Simulation summary

PtNi3GeSi3 in Pm
functional: PBE
remark: doubtful: it includes the strain energy of another functional's geometry
formation energy: -0.47 eV/atom